Calculated properties

| crystal | space group | case | theory | remark | result | measured |
|---|---|---|---|---|---|---|
| GeSi5N8 | Pm | - | DFT (PBEsol) | - | one-third of the trace of the high-frequency dielectric tensor 4.442; orientationally averaged refractive index in the long-wavelength limit 2.108 | - |
| ZrTi2N3 | C2/m | Hf substituting for Zr, 1 in 5 | DFT (PBE) | doubtful | substitution energy -0.19 eV | - |
| orthorhombic perovskite BaZrS3 (100) | - | 3.5 Å film | DFT (PBEsol) | - | CBM depth below vacuum 4.14 eV | - |
| Na2ZnSe2 | Ibam | N substituting for Se, 25% N | revPBE | - | net spin magnetization integrated over the cell 1 μB; maximum spin magnetic moment on a single atom 0.667 μB | - |
| TaC (11-20) | P6_3mc | 5.1 Å film | DFT (PBEsol) | doubtful: it includes the strain energy of another functional's geometry | surface energy γ 2.32 J m-2 | TaC (phase not stated): mean surface energy 1.29 J/m² (1373 K) |
| Ni4Mn3Al | Im-3m | - | DFT (PBEsol) | - | cell volume per atom 11.8 A^3/atom | - |
| SrAgSeF (100) | P4/nmm | 6.3 Å film | HSE06@PBE | - | calculated bandgap 1.43 eV | - |
| SiGeC2 | P-4m2 | - | DFT-LDA | - | bulk modulus K 217 GPa | - |